Simulation summary

formula  symmetry  system  theory  remark  result
the aqueous half-reaction [Co(OH)(H2O)5]²⁺ + H⁺ + e⁻ ⇌ [Co(H2O)6]²⁺  -  -  PBE0-D3(BJ)/SMD//B3LYP-D4 with 12 explicit outer waters  the method's mean absolute error on like measurements is 0.19 V  standard-state reduction potential referenced to SHE 2.06 V
aluminum nitride  -  Al interstitial (Al(i)), charge 0, spin 1/2, about Cs symmetry, nucleus: Al with 3 N at 1.85 to 2.00 Å and 6 Al at 2.30 to 2.57 Å, part of the defect, 2.3 Å from the atom with the most spin  hybrid DFT (HSE06)  the isotropic part lacks core polarization  ²⁷Al principal hyperfine constant A_ii (smallest in magnitude) 10.4 MHz; ²⁷Al principal hyperfine constant A_ii (middle in magnitude) -50.0 MHz; principal ²⁷Al hyperfine coupling of largest magnitude -59.5 MHz
Cl atom loss from gaseous SnHCl to form SnH  -  -  B2GP-PLYP-D3(BJ)//ωB97X-D3(BJ)  not checked against measurements  bond cleavage energy at 0 K 3.83 eV
β-silicon nitride  P6_3/m, no. 176  C atom occupying a N lattice site complexed with a P atom occupying a Si lattice site (C(N)–P(Si)), charge +1, spin 1/2, on the N site with 3 Si at a mean 1.73 Å, about Cs symmetry, nucleus: Si with 3 N at 1.72 to 1.73 Å and 1 C at 1.84 Å, 1.84 Å from the atom with the most spin, mean of 2 alike  r²SCAN on HSE06 geometries  -  Voronoi atomic spin population ρ 0.006 electrons
β-Ga2O3:La (C2/m) with [La] = 3.2×10²¹ cm⁻³ (8.33% of the Ga sites)  -  periodic array of neutral dopants, site beside 6 O, at the undoped r2SCAN lattice, site symmetry m  DFT (r2SCAN)  not checked against measurements  mean NN distance d_NN of La 2.335 Å; shortest bond length around La 2.234 Å; largest first-shell La–neighbor separation 2.428 Å; deviation of the lanthanum position from the ideal site 0.41 Å; mean nearest-neighbour distance at the substitution site in the pristine host 1.998 Å
isolated Ru atom on suspended pristine bilayer SiO2 (hexagonal)  -  -  RPBE on r²SCAN+rVV10 geometries  the same calculation in r2SCAN+rVV10 missed its lab check  depth of the deepest binding site below the free-atom energy (positive if bound) -0.24 eV; saddle-point energy for permeation relative to the free atom 0.65 eV
Si(111), with one H on each top Si atom  -  etch step (*Si)Si(OH)3 + OH(g) → *Si• + Si(OH)4(g) (OH• breaking the last Si-Si back bond; once the site has reacted with 2 H2O), 1.15 nm² cell  r²SCAN+rVV10  this method missed its lab check on barriers; its electronic state is in doubt; no saddle was found; semilocal DFT tends to lower or remove radicals' barriers  overall energy barrier, desorption included (largest energy rise from any state to any later state) 0.44 eV
gas-phase dissociative ionization e⁻ + SiEt2 → SiEt + C2H5⁺ + 2 e⁻  -  -  r²SCAN-D4//ωB97X-D3(BJ)  not checked against measurements  minimum energy thermochemically required for the reaction at 0 K 10.99 eV
Ce:ZrO2 in the antipolar Pbca phase, 6.25 cation% Ce  -  film constrained in plane to the (001) net of the polar phase, biaxially strained by -1%, own lowest-energy orientation, alloy modeled by one Zr30Ce2O64 SQS  DFT (r2SCAN)  not checked against measurements  short lattice constant of the pseudocubic cell 5.047 Å; intermediate axis length of the pseudocubic unit cell 5.147 Å; longest pseudocubic lattice constant 5.252 Å
amorphous Ga-Zn oxide (Ga:Zn = 2:1)  -  Ga atom (bonded to 5 O at 1.86 to 1.97 Å), defect-free, quenched sample 2  HSE06 on r²SCAN geometries  such values missed their lab check; a learned potential made the glass  ⁷¹Ga QCC (C_Q) 15.4 MHz
gas-phase reaction HfCp2Cl2 + C6H5OH → Hf(OC6H5)Cp2Cl + HCl  -  second reactant: a molecular model of a phenolic hydroxyl; surface modeled: an oxidised carbon mask, or a resist  r²SCAN-D4//ωB97X-D3(BJ)  not checked against measurements; the saddle lies below the separated products  ΔH‡(298 K) relative to separated reactants on the singlet surface 17.5 kJ mol⁻¹
gas-phase dissociative electron attachment e⁻ + SiMe3(NHtBu) → SiMe3⁻ + NHtBu  -  -  PBE0-D3(BJ)//ωB97X-D3(BJ)  not checked against measurements  minimum energy thermochemically required for the reaction at 0 K 3.43 eV